HISS run on InGaZnO4 (P2/m), Zn on Ga's site next to a vacancy of O, with its cations ordered, on the O site with 2 Ga + 2 Zn neighbours at a mean 1.99 Å, net spin 1 μB at charge 0 and 0 μB at charge -1 (remark: one charge is never the lowest (negative U); such values missed their lab check) finished: emission width at 0 K (hole capture at charge -1) = 0.49 eV
HSE06 run on monoclinic HfO2 (P21/c, #14), N-on-O substitution, O sublattice position coordinated by 3 Hf atoms, mean separation 2.08 Å, total spin magnetization 0 μB (charge state +3), 1 μB (charge state +2), metastable state of the +3 defect (remark: one charge is never the lowest (negative U); a lower electronic state was found; such values missed their lab check) finished: emission width at 0 K (electron capture at charge +3) = 0.60 eV
HISS run on 3C-GaP, Au-on-Ga substitution, M_tot = 1 μ_B at q = -1, M_tot = 0 μ_B at q = -2 (remark: such values missed their lab check) finished: emission width at 0 K (electron capture at charge -1) = 0.14 eV, emission width at 0 K (hole capture at charge -2) = 0.14 eV
HSE06 run on beta-Si3N4, N monovacancy, at the N site with 3 Si neighbors (average distance 1.73 Å), spin moment 0 μB in the +3 charge state and 1 μB in the +2 charge state (remark: one charge is never the lowest (negative U); such values missed their lab check) finished: emission width at 0 K (electron capture at charge +3) = 0.63 eV
DD-r²SCAN run on alpha-quartz SiO2, Al-on-Si substitution, M_tot = 2 μ_B at q = +1, M_tot = 1 μ_B at q = 0 (remark: such values missed their lab check) finished: emission width at 0 K (electron capture at charge +1) = 0.78 eV
r2SCAN run on diamond cubic Si (Fd-3m, #227), Bi substitutional complexed with a Si vacancy, M_tot = 2 μ_B at q = +1, M_tot = 1 μ_B at q = 0 (remark: the spin is unsure; may be a broken-symmetry spin state; such values missed their lab check) finished: emission width at 0 K (electron capture at charge +1) = 0.04 eV
DD-r²SCAN run on HfZrO4 (Pc), Pt on Hf's site, net spin 0 μB at charge 0 and 1 μB at charge -1 (remark: such values missed their lab check) finished: emission width at 0 K (electron capture at charge 0) = 0.61 eV
HSE06 run on zinc-blende GaAs (F-43m), P on Ga's site, net spin 1 μB at charge +1 and 0 μB at charge 0, in a metastable form at charge 0 (remark: the same atoms are lower as another defect; such values missed their lab check) finished: emission width at 0 K (electron capture at charge +1) = 0.11 eV, emission width at 0 K (hole capture at charge 0) = 0.12 eV
r2SCAN run on wurtzite GaN, Sb-on-N substitution, M_tot = 2 μ_B at q = +2, M_tot = 1 μ_B at q = +1 (remark: the spin is unsure; such values missed their lab check) finished: emission width at 0 K (electron capture at charge +2) = 0.35 eV
DD-r²SCAN run on zinc-blende ZnSe, Ni-on-Zn substitution, M_tot = 2 μ_B at q = 0, M_tot = 1 μ_B at q = -1 (remark: such values missed their lab check) finished: emission width at 0 K (electron capture at charge 0) = 0.15 eV, emission width at 0 K (hole capture at charge -1) = 0.16 eV
HISS run on 4H-SiC, Cl-on-C substitution complexed with a C monovacancy, C(h)–C(h) pair, M = 0 μB (q = +1), M = 1 μB (q = 0) (remark: such values missed their lab check) finished: emission width at 0 K (hole capture at charge 0) = 0.50 eV
HISS run on wurtzite AlN, Y-on-Al substitution complexed with an Al monovacancy, spin-polarized, total moment 2 μB at charge state -1 and 1 μB at charge state -2, not the lowest-energy structure but a metastable one at charge state -1 (remark: such values missed their lab check) finished: emission width at 0 K (electron capture at charge -1) = 0.56 eV, emission width at 0 K (hole capture at charge -2) = 0.53 eV